Calculated properties

We ran GGA-PBE on the (10-10) hexagonal LiBaBi surface in P-62m (14.5 Å thick film) and found that its IP is 2.6 eV.
When the (11-20) surface of In5As2Sb3 in R3m (9.0 Å film) is calculated with r²SCAN, the surface energy per unit area is 0.4 J/m2.
We ran GGA-PBE on a neutral sulfur vacancy defect (site 1 of 3) in monoclinic Ta2PdS6 in C2/m (27-atom cell, chemical potentials of the pure elements) (remark: doubtful: it includes the strain energy of another functional's geometry) and found that its E_f is 1.6 eV.
When the (11-20) trigonal zinc silicon nitride surface in P3m1 (6.1 Å thick film) is calculated with optB88-vdW, the electron affinity χ is 4.4 eV.
We ran r²SCAN on Te substituting for As in beta-BaZn2As2 in I4/mmm (1 in 10) and found that its energy of substitution is 0.5 eV.
When a neutral titanium vacancy defect in monoclinic TiNb2Mo4 in Cm (28-atom cell, chemical potentials of the pure elements) is calculated with WC (remark: doubtful: it includes the strain energy of another functional's geometry), the E_f is 3.1 eV.
We ran SevenNet-l3i5 (machine-learned potential) on a neutral nickel vacancy defect in tetragonal NiCu2 in I4/mmm (Cu-rich limit, 27-atom supercell) and found that its E_f is 1.1 eV.
We ran PET-OMat-S (machine-learned potential) on cubic La3Ac in Pm-3m and found that its bulk modulus B_0 is 21 GPa.
When a neutral tellurium vacancy defect (site 2 of 6) in trigonal Mo2SeTe3 in P3m1 (supercell size: 36 atoms) is calculated with LDA, the net magnetic moment of the simulation cell (spin only) is 2 μB and the largest atomic spin magnetic moment is 0.726 μB.
When neutral interstitial hydrogen in triclinic Hf4TiS10 in P-1 (supercell size: 30 atoms) is calculated with PBE+D3(BJ), the maximum host-atom displacement Δr_max is 0.153 Å.
When the (11-20) surface of Li2ClI in R-3m (6.0 Å film) is calculated with RPBE, the electron affinity χ is 1.9 eV.
When a neutral silver vacancy defect (site 1 of 2) in tetragonal Ag2ReTcO8 in I-4 (24-atom cell, chemical potentials of the pure elements) is calculated with GGA-PBE, the E_f is 1.3 eV.
When the (110) zinc-blende gallium mononitride surface in F-43m (8.0 Å thick film) is calculated with PBE0@PBE, the computed energy gap is 3.3 eV. Measurements on bulk GaN (zincblende, F-43m) find a band gap of 3.23 eV (298 K).
When the (0001) hexagonal Co3Si surface in P63/mmc (3.9 Å thick film) is calculated with GGA-PBE, the E_vac − E_F is 4.8 eV.
When rhombohedral Sb2SeTe2 in R3m is calculated with PBE+D3(BJ), the E_f is -0.2 eV/atom.
When the (110) zinc telluride surface (6.6 Å thick film) is calculated with GGA-PBE, the electron affinity χ is 3.6 eV. When ZnTe (F-43m) is measured, the electron affinity is 3.5 eV (300 K).
We ran GGA-PBEsol on the (10-10) surface of VMoN2 in P-3m1 (4.8 Å film) and found that its surface energy per unit area is 2.3 J/m2.
When a neutral Y vacancy in M'-YTaO4 in P2/c (24-atom cell) is calculated with r²SCAN, the mean radial displacement of the defect's first coordination shell (positive outward) is 0.149 Å and the maximum host-atom displacement Δr_max is 0.288 Å.
We ran GGA-PBE on a neutral aluminum vacancy defect (site 1 of 3) in rhombohedral ZnAl6 in R-3m (supercell size: 28 atoms) and found that its N(E) within ~0.4 eV of E_F is 0.392 states/eV per atom.
We ran LAK on the (110) magnesium monoxide surface (10.4 Å thick film) (remark: doubtful: it includes the strain energy of another functional's geometry) and found that its surface energy per unit area is 2.5 J/m2. Experiment gives MgO (Fm-3m) a mean surface energy of 1.2 J/m² (approximate experimental value).
When a 2D form of BiSbO2Br2 is calculated with GGA-PBEsol, the computed energy gap is 1.8 eV.
We ran GGA-PBE on hexagonal HfZrN2 in P-6m2 and found that its N(E) within ~0.2 eV of E_F is 0.281 states/eV per atom, its Hill-averaged shear modulus G_H is 157.2 GPa, its aggregate Young's modulus Y (VRH) is 391.2 GPa, its single-crystal elastic constant C11 is 500.1 GPa, its single-crystal elastic constant C12 is 141.4 GPa and its single-crystal elastic constant C13 is 120.8 GPa.
When a nickel substitutional on silicon in tetragonal ditantalum silicide in I4/mcm (1 out of 8) is calculated with LDA, the N(E) within ~0.4 eV of E_F is 0.575 states/eV per atom.
We ran r²SCAN on the (100) tetragonal BaIn4 surface in I4/mmm (7.4 Å thick film) and found that its E_vac − E_F is 3.9 eV.